First-principles data

Formula; Space group; Functional; Superconducting temperature at other mu star (0.10) [K]; Superconducting temperature at other mu star (0.16) [K]
YCd₃; Cmcm; r²SCAN; 0.16; 0.00
Ni₃Sn; P6₃/mmc; PBEsol + SOC; 0.00; 0.00
SrAu₂Al₂; P4/nmm; r²SCAN; 1.2; 0.37
BaCaMg₁₇; R3m; r²SCAN; 0.11; 0.00